Relaxed structures from a DFT study of Ti on C's site at the 90° Shockley partial in C (Fd-3m)

They can include metastable forms and reference structures, such as a clean host or a free molecule. Learned potentials proposed many of the starting structures, and made any amorphous part.

The defect in the dipole's cell (C575Ti, charge +1, net moment 0.9 μB), relaxed in r2SCAN:
576
Lattice="12.3639 -12.4029 0.0097 13.8274 12.4029 -0.0127 0 0 10.0687" pbc="T T T"
C 12.942 -10.571 0.008
C 14.348 -10.038 0.014
C 9.926 -8.518 0.006
C 14.283 -8.492 0.01
C 11.373 -7.989 0.009
C 15.705 -7.962 0.008
C 6.912 -6.426 0.006
C 11.347 -6.433 0.009
C 15.69 -6.436 0.007
C 8.403 -5.909 0.004
C 12.803 -5.923 0.008
C 12.82 -4.377 0.008
C 17.144 -4.414 0.007
C 14.283 -3.875 0.007
C 18.591 -3.93 0.018
C 5.4 -3.842 0.006
C 9.901 -3.835 0.006
C 18.622 -2.405 0.027
C 9.961 -2.283 0.009
C 14.349 -2.332 0.005
C 2.364 -1.816 0.014
C 11.477 -1.788 0.008
C 2.201 -0.248 0.029
C 11.627 -0.243 0.018
C 0.717 0.26 0.01
C 4.983 0.318 0.046
C 13.11 0.259 0.005
C 13.248 1.805 0.007
C 4.838 1.893 0.006
C 8.999 1.93 0.019
C 14.733 2.311 0.005
C 10.43 2.377 0.008
C 19.247 3.815 0.04
C 10.486 3.902 0.006
C 14.812 3.858 0.006
C 11.932 4.394 0.005
C 16.295 4.363 0.008
C 20.764 4.409 0.021
C 7.639 5.946 -0.002
C 11.956 5.926 0.003
C 16.317 5.922 0.005
C 9.08 6.435 0.011
C 13.401 6.438 0.002
C 17.786 6.445 0.008
C 9.075 7.944 0.023
C 13.385 7.979 -0.002
C 17.767 8.012 0
C 10.502 8.459 -0.004
C 14.823 8.503 -0.002
C 14.761 10.05 -0.005
C 20.068 -1.941 0.113
C 19.162 2.192 0.054
C 8.776 0.448 0.175
C 20.382 -0.458 0.407
C 7.275 0.459 0.844
Ti 21.262 2.278 0.934
C 21.9 -0.439 1.075
C 6.949 1.945 1.139
C 7.663 -3.806 1.237
C 7.675 -2.228 1.205
C 18.037 -0.379 1.239
C 15.281 0.236 1.245
C 24.752 0.235 1.238
C 8.329 2.475 1.249
C 5.484 4.458 1.231
C 12.595 10.026 1.248
C 13.862 12.133 1.248
C 10.781 -10.595 1.258
C 12.194 -10.055 1.268
C 12.115 -8.504 1.268
C 16.429 -8.47 1.261
C 9.177 -7.966 1.28
C 13.549 -7.982 1.268
C 9.161 -6.408 1.268
C 13.527 -6.44 1.267
C 17.843 -6.44 1.255
C 19.285 -5.957 1.265
C 6.173 -5.919 1.28
C 10.619 -5.902 1.269
C 14.97 -5.928 1.266
C 19.289 -4.459 1.277
C 10.628 -4.351 1.268
C 14.988 -4.396 1.266
C 6.167 -4.336 1.263
C 20.72 -3.969 1.312
C 12.106 -3.854 1.269
C 16.435 -3.903 1.265
C 20.714 -2.473 1.349
C 16.487 -2.374 1.263
C 3.132 -2.321 1.275
C 12.172 -2.31 1.27
C 17.924 -1.908 1.27
C 22.113 -1.942 1.255
C 4.591 -1.759 1.284
C 13.657 -1.809 1.265
C 9.264 -1.737 1.251
C 13.791 -0.264 1.259
C 4.439 -0.198 1.343
C 9.517 -0.188 1.313
C 2.897 0.291 1.302
C 10.972 0.283 1.285
C 11.101 1.832 1.271
C 15.43 1.781 1.26
C 2.721 1.855 1.266
C 12.562 2.328 1.268
C 16.944 2.273 1.269
C 4.107 2.403 1.258
C 17.017 3.834 1.268
C 12.635 3.871 1.265
C 8.348 3.96 1.259
C 21.529 4.094 1.318
C 18.515 4.344 1.287
C 9.786 4.425 1.263
C 14.099 4.378 1.264
C 9.801 5.936 1.268
C 14.125 5.924 1.262
C 18.528 5.932 1.271
C 11.237 6.439 1.262
C 15.585 6.44 1.263
C 11.225 7.965 1.26
C 15.567 7.994 1.259
C 12.651 8.488 1.256
C 17.021 8.528 1.26
C 14.007 10.563 1.251
C 19.577 1.543 1.392
C 19.445 0.085 1.471
C 7.372 -0.157 2.318
C 22.511 0.21 2.443
C 6.209 2.47 2.435
C 12.939 -10.569 2.528
C 14.346 -10.036 2.532
C 9.92 -8.515 2.528
C 14.282 -8.494 2.527
C 11.37 -7.99 2.528
C 15.704 -7.969 2.524
C 11.346 -6.434 2.527
C 15.688 -6.444 2.524
C 8.398 -5.902 2.53
C 12.802 -5.924 2.527
C 17.123 -5.942 2.518
C 12.82 -4.378 2.526
C 17.133 -4.433 2.524
C 8.399 -4.327 2.517
C 18.572 -3.969 2.529
C 14.282 -3.876 2.525
C 5.431 -3.81 2.529
C 9.895 -3.828 2.529
C 18.583 -2.488 2.54
C 22.824 -2.403 2.521
C 9.945 -2.273 2.533
C 14.347 -2.334 2.524
C 5.391 -2.216 2.517
C 2.354 -1.817 2.528
C 11.47 -1.784 2.534
C 15.805 -1.843 2.521
C 7.022 -1.695 2.453
C 15.924 -0.293 2.511
C 24.046 -0.298 2.473
C 2.194 -0.247 2.535
C 11.621 -0.242 2.549
C 17.37 0.169 2.488
C 0.718 0.262 2.518
C 13.114 0.26 2.534
C 22.417 1.747 2.541
C 13.25 1.806 2.527
C 4.813 1.942 2.525
C 8.967 1.879 2.518
C 14.735 2.31 2.525
C 23.822 2.323 2.508
C 10.415 2.354 2.526
C 10.478 3.891 2.523
C 14.812 3.858 2.523
C 6.205 3.966 2.472
C 11.929 4.388 2.522
C 16.296 4.365 2.526
C 7.634 4.454 2.509
C 11.953 5.923 2.52
C 16.318 5.926 2.522
C 7.64 5.953 2.52
C 9.082 6.437 2.53
C 13.399 6.436 2.52
C 17.792 6.453 2.526
C 9.078 7.942 2.544
C 13.383 7.979 2.516
C 17.777 8.03 2.518
C 10.5 8.468 2.521
C 14.82 8.502 2.516
C 14.756 10.049 2.511
C 11.853 10.544 2.501
C 6.903 -6.418 2.558
C 19.965 -1.954 2.649
C 8.823 0.319 2.555
C 17.594 1.735 2.571
C 19.156 2.209 2.619
C 19.245 3.817 2.555
C 20.753 4.421 2.555
C 5.033 0.446 2.697
C 19.62 -0.478 2.948
C 6.523 0.455 3.377
C 18.127 -0.461 3.621
C 21.942 -0.319 3.726
C 24.742 0.247 3.745
C 6.853 1.934 3.671
C 10.766 -10.584 3.776
C 12.188 -10.053 3.787
C 12.114 -8.504 3.786
C 16.427 -8.465 3.787
C 9.164 -8.003 3.788
C 13.549 -7.983 3.786
C 9.14 -6.434 3.785
C 13.527 -6.44 3.785
C 17.845 -6.44 3.775
C 19.286 -5.951 3.788
C 6.171 -5.912 3.803
C 10.609 -5.918 3.786
C 14.969 -5.93 3.783
C 10.623 -4.36 3.785
C 14.987 -4.399 3.784
C 19.291 -4.45 3.797
C 6.165 -4.336 3.79
C 20.725 -3.96 3.818
C 12.105 -3.859 3.785
C 16.432 -3.909 3.783
C 7.658 -3.806 3.775
C 16.481 -2.385 3.783
C 3.121 -2.329 3.781
C 12.174 -2.313 3.787
C 7.667 -2.225 3.755
C 17.912 -1.942 3.773
C 22.088 -1.894 3.772
C 4.559 -1.76 3.78
C 13.659 -1.81 3.784
C 9.225 -1.737 3.812
C 13.794 -0.264 3.788
C 4.29 -0.191 3.84
C 15.273 0.237 3.777
C 2.846 0.286 3.805
C 10.922 0.289 3.82
C 11.091 1.832 3.79
C 15.42 1.786 3.792
C 2.715 1.859 3.784
C 12.56 2.326 3.785
C 16.922 2.283 3.8
C 21.585 2.299 3.773
C 4.106 2.419 3.785
C 8.293 2.395 3.76
C 17.013 3.841 3.789
C 8.331 3.923 3.768
C 12.634 3.871 3.782
C 21.526 3.863 3.786
C 18.517 4.349 3.8
C 9.776 4.408 3.779
C 14.099 4.377 3.782
C 5.487 4.455 3.752
C 9.795 5.927 3.784
C 14.125 5.923 3.779
C 18.527 5.933 3.789
C 11.236 6.433 3.778
C 15.584 6.439 3.78
C 11.224 7.959 3.774
C 15.565 7.992 3.775
C 12.65 8.49 3.772
C 17.016 8.524 3.776
C 12.593 10.034 3.764
C 14.007 10.566 3.767
C 13.863 12.137 3.755
C 20.713 -2.456 3.85
C 9.37 -0.192 3.86
C 20.111 1.718 3.859
C 20.485 0.176 3.976
C 6.43 -0.176 4.831
C 12.936 -10.568 5.045
C 14.346 -10.037 5.049
C 9.915 -8.52 5.044
C 14.283 -8.492 5.045
C 11.367 -7.991 5.044
C 15.705 -7.961 5.042
C 11.342 -6.437 5.044
C 15.691 -6.435 5.042
C 8.395 -5.922 5.042
C 12.801 -5.925 5.044
C 17.131 -5.93 5.036
C 12.819 -4.378 5.044
C 17.146 -4.412 5.042
C 8.401 -4.344 5.031
C 14.284 -3.874 5.042
C 5.4 -3.84 5.044
C 9.897 -3.84 5.042
C 22.824 -2.421 5.027
C 5.342 -2.287 5.032
C 9.96 -2.285 5.045
C 14.351 -2.33 5.042
C 2.362 -1.815 5.049
C 11.475 -1.79 5.044
C 15.821 -1.838 5.036
C 6.798 -1.721 4.965
C 15.985 -0.294 5.008
C 24.088 -0.286 5.002
C 17.539 0.187 4.968
C 22.637 0.192 4.968
C 0.713 0.263 5.045
C 13.109 0.258 5.042
C 17.682 1.735 5.021
C 13.247 1.805 5.045
C 22.367 1.765 5.031
C 4.839 1.893 5.04
C 14.731 2.311 5.045
C 23.814 2.331 5.027
C 10.43 2.377 5.043
C 6.212 2.451 4.967
C 10.486 3.902 5.041
C 14.812 3.858 5.043
C 6.201 3.956 5.001
C 7.633 4.444 5.024
C 11.932 4.394 5.039
C 16.297 4.364 5.045
C 20.756 4.355 5.046
C 7.639 5.946 5.032
C 11.956 5.927 5.037
C 16.317 5.922 5.041
C 9.081 6.436 5.045
C 13.4 6.439 5.036
C 17.786 6.444 5.044
C 13.384 7.981 5.032
C 17.768 8.012 5.037
C 10.502 8.462 5.029
C 14.822 8.504 5.033
C 14.758 10.052 5.03
C 11.855 10.542 5.017
C 6.918 -6.454 5.054
C 18.592 -3.928 5.053
C 18.627 -2.401 5.062
C 20.07 -1.937 5.147
C 2.2 -0.247 5.064
C 11.626 -0.244 5.054
C 4.984 0.318 5.08
C 8.998 1.93 5.053
C 19.251 2.228 5.075
C 19.265 3.814 5.056
C 9.076 7.945 5.057
C 8.776 0.448 5.21
C 20.399 -0.457 5.437
C 7.275 0.459 5.878
C 21.898 -0.449 6.11
C 7.675 -2.23 6.24
C 6.949 1.945 6.174
C 10.76 -10.587 6.29
C 12.187 -10.052 6.298
C 12.114 -8.504 6.3
C 16.43 -8.469 6.294
C 9.153 -8.025 6.304
C 13.55 -7.982 6.301
C 9.131 -6.447 6.302
C 13.528 -6.438 6.301
C 17.844 -6.44 6.289
C 19.286 -5.957 6.3
C 6.18 -5.936 6.311
C 10.605 -5.925 6.303
C 14.973 -5.926 6.3
C 19.291 -4.459 6.311
C 10.619 -4.363 6.303
C 14.992 -4.391 6.3
C 6.17 -4.343 6.299
C 20.721 -3.97 6.346
C 12.102 -3.86 6.303
C 16.443 -3.895 6.299
C 7.663 -3.81 6.272
C 16.501 -2.358 6.297
C 3.132 -2.32 6.309
C 12.17 -2.313 6.304
C 17.951 -1.884 6.304
C 22.116 -1.947 6.287
C 4.591 -1.758 6.318
C 13.658 -1.81 6.3
C 9.263 -1.739 6.286
C 13.793 -0.264 6.293
C 18.092 -0.324 6.269
C 9.516 -0.189 6.348
C 15.288 0.238 6.278
C 24.745 0.243 6.271
C 2.899 0.292 6.336
C 10.971 0.282 6.32
C 11.099 1.832 6.306
C 15.44 1.782 6.294
C 2.725 1.856 6.298
C 21.541 2.22 6.294
C 12.56 2.328 6.303
C 16.971 2.273 6.297
C 4.109 2.404 6.291
C 8.329 2.475 6.284
C 17.029 3.833 6.301
C 21.497 3.819 6.299
C 12.635 3.872 6.299
C 8.348 3.96 6.293
C 18.528 4.337 6.316
C 9.786 4.425 6.298
C 14.1 4.378 6.299
C 5.485 4.459 6.265
C 9.801 5.936 6.302
C 14.125 5.924 6.296
C 18.533 5.924 6.305
C 11.237 6.439 6.296
C 15.585 6.44 6.297
C 11.225 7.965 6.292
C 15.567 7.994 6.293
C 12.65 8.49 6.289
C 17.021 8.527 6.295
C 12.592 10.032 6.28
C 14.005 10.565 6.284
C 13.859 12.136 6.281
C 20.716 -2.474 6.381
C 4.439 -0.198 6.376
C 19.899 1.693 6.373
C 19.548 0.153 6.501
C 7.372 -0.157 7.352
C 8.397 -4.336 7.548
C 5.391 -2.216 7.55
C 7.022 -1.695 7.486
C 15.939 -0.288 7.539
C 24.047 -0.299 7.504
C 17.398 0.182 7.511
C 22.495 0.185 7.459
C 0.724 0.261 7.547
C 22.354 1.749 7.506
C 23.823 2.318 7.53
C 6.21 2.47 7.469
C 6.205 3.966 7.507
C 7.634 4.454 7.544
C 13.384 7.978 7.548
C 14.821 8.501 7.549
C 14.757 10.048 7.543
C 11.853 10.54 7.535
C 12.95 -10.568 7.551
C 14.353 -10.035 7.56
C 9.917 -8.528 7.556
C 14.285 -8.493 7.559
C 11.37 -7.995 7.558
C 15.706 -7.968 7.557
C 6.92 -6.46 7.568
C 11.343 -6.44 7.559
C 15.69 -6.442 7.557
C 8.395 -5.921 7.558
C 12.801 -5.926 7.559
C 17.125 -5.94 7.552
C 12.82 -4.379 7.559
C 17.137 -4.43 7.557
C 18.575 -3.966 7.561
C 14.284 -3.875 7.558
C 5.432 -3.812 7.56
C 9.892 -3.834 7.561
C 18.591 -2.482 7.571
C 22.826 -2.412 7.552
C 9.944 -2.276 7.566
C 14.35 -2.332 7.556
C 2.355 -1.818 7.561
C 11.469 -1.786 7.567
C 15.813 -1.837 7.552
C 2.196 -0.247 7.567
C 11.62 -0.242 7.582
C 8.823 0.319 7.589
C 13.114 0.259 7.566
C 17.647 1.732 7.577
C 13.251 1.805 7.559
C 4.814 1.942 7.559
C 8.967 1.879 7.552
C 19.249 2.23 7.623
C 14.738 2.309 7.555
C 10.415 2.354 7.56
C 19.265 3.81 7.597
C 10.478 3.891 7.557
C 14.815 3.858 7.556
C 20.759 4.346 7.568
C 11.929 4.388 7.557
C 16.302 4.363 7.558
C 11.953 5.923 7.554
C 16.321 5.924 7.555
C 7.64 5.953 7.554
C 9.082 6.436 7.564
C 13.399 6.436 7.553
C 17.795 6.448 7.559
C 9.078 7.94 7.577
C 17.779 8.027 7.552
C 10.501 8.463 7.554
C 19.973 -1.951 7.679
C 5.033 0.446 7.731
C 19.645 -0.468 7.973
C 6.523 0.454 8.411
C 18.133 -0.456 8.65
C 6.852 1.933 8.705
C 10.812 -10.589 8.785
C 12.212 -10.054 8.8
C 12.12 -8.504 8.814
C 16.427 -8.465 8.821
C 9.174 -8.006 8.821
C 13.552 -7.981 8.818
C 9.142 -6.436 8.817
C 13.528 -6.44 8.818
C 17.845 -6.44 8.809
C 19.286 -5.952 8.822
C 6.175 -5.923 8.82
C 10.611 -5.919 8.818
C 14.971 -5.929 8.816
C 19.29 -4.451 8.83
C 10.623 -4.361 8.817
C 14.988 -4.398 8.817
C 6.168 -4.34 8.813
C 12.105 -3.859 8.818
C 16.433 -3.907 8.815
C 7.659 -3.808 8.805
C 16.484 -2.383 8.814
C 3.122 -2.33 8.814
C 12.174 -2.313 8.819
C 7.667 -2.226 8.787
C 17.917 -1.938 8.802
C 22.089 -1.91 8.802
C 4.56 -1.76 8.813
C 13.66 -1.81 8.816
C 9.225 -1.738 8.844
C 21.95 -0.352 8.75
C 13.795 -0.264 8.818
C 15.277 0.237 8.804
C 24.761 0.236 8.773
C 2.847 0.286 8.838
C 11.091 1.832 8.824
C 15.426 1.784 8.813
C 2.717 1.858 8.816
C 12.56 2.326 8.817
C 16.935 2.279 8.811
C 21.627 2.275 8.792
C 4.107 2.418 8.819
C 8.293 2.394 8.794
C 17.018 3.838 8.821
C 8.331 3.923 8.802
C 12.634 3.871 8.815
C 21.548 3.854 8.822
C 18.521 4.344 8.836
C 9.776 4.407 8.814
C 14.1 4.377 8.814
C 5.487 4.454 8.786
C 9.795 5.926 8.818
C 14.125 5.923 8.812
C 18.53 5.929 8.822
C 11.236 6.431 8.812
C 15.585 6.438 8.813
C 11.225 7.957 8.809
C 15.565 7.991 8.808
C 12.652 8.486 8.804
C 17.017 8.523 8.809
C 12.598 10.026 8.796
C 14.012 10.562 8.799
C 13.873 12.131 8.784
C 20.724 -3.963 8.852
C 20.712 -2.461 8.884
C 4.291 -0.191 8.873
C 9.37 -0.193 8.893
C 10.922 0.289 8.854
C 20.131 1.694 8.896
C 20.497 0.159 9.019
C 6.43 -0.176 9.865
C 22.611 1.631 9.888
C 10.067 -10.088 10.042
C 6.798 -1.721 9.998
C 15.976 -0.299 10.037
C 24.117 -0.322 10.029
C 22.691 0.14 9.961
C 17.515 0.171 10.002
C 17.641 1.724 10.042
C 6.211 2.45 10.002
C 6.2 3.955 10.035
C 17.13 -5.931 10.07
C 8.404 -4.338 10.062
C 22.827 -2.425 10.063
C 5.343 -2.288 10.063
C 15.815 -1.842 10.067
C 7.633 4.444 10.058
C 11.868 10.526 10.051
